First-principles data

## pristine GaAs(110) surface, reaction AlMe3 → AlMe2* + Me* (dissociative adsorption), surface cell area 1.35 nm²
RPBE//r2SCAN+rVV10 results
remark: r2SCAN+rVV10 missed its lab check on barriers
activation barrier from the adsorbed state: 0.12 eV
TS energy vs. separated reactants: 0.11 eV
reverse activation barrier Ea(rev): 0.11 eV

## Si(100)-(2×1), with one Br on each dimer atom, etch step (*Si)2SiBr2 + HBr(g) → (*Si)SiBr3 + *SiH (HBr breaking the Si-Si back bond; once the site has reacted with 1 Br2), 1.18 nm² cell
ωB97M-V//r2SCAN+rVV10 results
remark: not checked against measurements; includes the strain of a crowded layer; one ligand starts as a bridge to another atom; other bonds change too
reaction energy relative to the separated reactants: 0.16 eV
reaction energy from the separated reactants to the product, at the best site found: -0.70 eV

## InP (indium monophosphide), interstitial C atom, defect charge +2, carrier-phonon scattering not included
HSE06 (partly with r2SCAN force constants) + T-matrix and Boltzmann transport results
remark: the same calculation in r2SCAN missed its lab check on dopants that give free carriers; the defect's scattering is probably a little low; from a small supercell, whose images affect the defect strongly
lattice thermal conductivity at room temperature for a defect concentration of 1 × 10¹⁷ cm⁻³: 69.2 W/m-K
κL at room temperature with 1 × 10¹⁸ defects/cm³: 57.3 W/m-K
lattice thermal conductivity (LTC) with 1 × 10^19 defects/cm^3 at room temperature: 35.8 W/m-K
phononic thermal conductivity at room temperature with 1 × 10²⁰ defects per cubic centimeter: 16.9 W/m-K

## gas-phase formation of AlF3 and CH4 from Al(CH3)F2 and HF by protonolysis
PBE0-D3(BJ)//ωB97X-D3(BJ) results
heat of reaction ΔH at 298 K: -152.4 kJ mol⁻¹

## Cl transport along the Σ9 (114) symmetric [1-10]-tilt grain boundary in face-centered cubic Rh
DFT-r2SCAN results
remark: this method missed its lab check
Arrhenius activation energy for diffusion along [1-10], including any point-defect formation term: 1.76 eV
Arrhenius activation energy for diffusion along [22-1], including any point-defect formation term: 2.29 eV

## theta-aluminum(III) oxide, complex of an interstitial H atom and Hf on the Al site, charge -2, Cs symmetry, local vibrational mode: the 3rd highest of 3
DFT-r2SCAN results
harmonic vibrational frequency: 1282 cm⁻¹
harmonic vibrational frequency (100-site supercell, single k-point): 1299 cm⁻¹

## substitutional point defect Fe_N in an unsupported h-BN monolayer
DFT-HSE06 results
remark: depends on the cell's size; a hybrid suits the metal reservoir poorly; a lower bound, as the guest's own compounds aren't counted; not checked against measurements
E_f (q = 0, B-rich, μ_Fe = μ(bcc Fe)): 6.14 eV
E_f (q = 0, N-rich, μ_Fe = μ(bcc Fe)): 8.81 eV

## monoclinic gallium sesquioxide, Au on the Ga site, charge +1, spin 1/2, on the Ga site with 6 O at a mean 2.00 Å, about C1 symmetry, nucleus: Ga with 6 O at 1.91 to 2.19 Å, 3.17 Å from the atom with the most spin
DFT-HSE06 results
remark: the isotropic part lacks core polarization
principal value of A(⁶⁹Ga) closest to zero: -21.2 MHz
⁶⁹Ga principal hyperfine coupling constant (second largest in magnitude): -22.0 MHz
largest-magnitude principal value of the ⁶⁹Ga hyperfine tensor: -22.0 MHz

## cubic RhAl (rhodium aluminide) (Pm-3m), vanadium on the Al site
DFT-r2SCAN results
remark: not checked against measurements
V impurity formation energy, referenced to bulk V and bulk Al: 1.68 eV

## the gas-phase dissociative electron attachment e⁻ + As(NHMe)3 → As(NHMe)2 + NHMe⁻
PBE0-D3(BJ)//ωB97X-D3(BJ) results
remark: not checked against measurements
minimum energy thermochemically required for the reaction at 0 K: 2.36 eV

## amorphous oxide with a metal composition of In:Ga:Zn = 5:1:3, O atom (bonded to 3 In and 1 Zn; 2.97 Å from the defect) at an O vacancy (charge 0; the missing O was bonded to 2 In and 2 Zn; nearest metals Zn at 1.5 Å, In at 1.9 Å, In at 2.0 Å, Zn at 2.9 Å and Zn at 3.5 Å)
LAK on r2SCAN geometries results
remark: such values missed their lab check; a learned potential made the glass; the structure isn't a minimum in HSE06
¹⁷O quadrupole coupling constant (C_Q): 2.52 MHz

## amorphous oxide with a metal composition of In:Ga:Zn = 3:2:1, O atom (bonded to 2 In and 1 Ga; 3.54 Å from the defect) at an O vacancy holding one H (charge +1; as H on metal; the missing O was bonded to 1 In, 2 Ga and 1 Zn; nearest metals Ga at 1.9 Å, In at 2.4 Å, Zn at 2.5 Å, Ga at 2.6 Å and Ga at 3.5 Å)
LAK on r2SCAN geometries results
remark: such values missed their lab check; a learned potential made the glass
¹⁷O quadrupole coupling constant (C_Q): 2.00 MHz

## HfZrO4 (hafnium zirconate) (Pc), F on the O site, O site, CN = 1 Hf + 2 Zr, ⟨d⟩ = 2.11 Å, M = 1 μB (q = 0) and 0 μB (q = -1)
HSE06 + one-dimensional multiphonon theory results
remark: a lower electronic state was found; such values missed their lab check badly, and real capture can be far faster
direct multiphonon-emission cross section for conduction-band electron capture at room temperature, q = 0: 1.5e-16 cm²
direct multiphonon-emission cross section for conduction-band electron capture at 150 K, q = 0: 4.9e-18 cm²
direct multiphonon-emission cross section for conduction-band electron capture at 450 K, q = 0: 5.5e-16 cm²
nonradiative electron capture coefficient at room temperature, direct multiphonon emission, for a center initially in charge state 0: 1.3e-09 cm³/s
thermal activation energy of σn near 300 K, electron capture at q = 0: 0.10 eV

## amorphous In-Zn oxide (In:Zn = 1:3), metal with a share of the trapped electrons at an O vacancy (charge 0)
HSE06 ΔSCF on r2SCAN geometries results
remark: not checked against measurements; a learned potential made the glass; some sites may ionize in a larger cell; some sites aren't minima in HSE06; some sites include a lasting rearrangement of the glass
Zn 2p BE shift vs. the defect-free film's Zn mean (average of 16 Zn sites): 0.05 eV
ΔEB(Zn 2p) relative to the Zn average in the defect-free film (minimum of 16 Zn sites): -0.32 eV
Zn 2p core-level shift (CLS) from the mean Zn 2p BE of the defect-free film, maximum across the 16 sites that are Zn: 0.54 eV
dispersion (1 s.d.) of zinc 2p core-level shifts among the 16 such sites occupied by zinc: 0.25 eV

## aqueous-phase hydrolysis of the Si-O linkage by H3O⁺ in the SiF3-OSiH3 cluster representing SiO2, with 2 extra explicit water molecules and 1 M etchant, via an associative route
DLPNO-CCSD(T)/CBS//B3LYP-D4 plus ωB97M-V/SMD solvation results
remark: this method missed its lab check; probably too high, as the hydronium must stay beside the bond
Gibbs free energy of association of the separated reactants into the reactant complex at 25 °C: 33.3 kJ mol⁻¹
free-energy difference at 25 °C (first intermediate, an adduct, minus separated reactants): 63.0 kJ mol⁻¹
relative Gibbs energy of TS2 (2 H transfers, 25 °C, separated reactants = 0): 79.6 kJ mol⁻¹
ΔG of the second intermediate vs. separated reactants (adduct, 25 °C): 70.0 kJ mol⁻¹
Gibbs free energy of the product complex relative to the separated reactants at 25 °C: 50.4 kJ mol⁻¹

## amorphous oxide of Ga and Zn in the atomic ratio 2:1, O atom (bonded to 2 Ga and 2 Zn; 2.95 Å from the defect) at interstitial H (charge -1; as H on metal; nearest metals Ga at 1.5 Å, Zn at 2.4 Å, Ga at 2.5 Å, Ga at 2.9 Å and Ga at 3.3 Å)
LAK on r2SCAN geometries results
remark: such values missed their lab check; a learned potential made the glass; usually not the lowest form at this charge
¹⁷O quadrupole coupling constant (C_Q): 2.87 MHz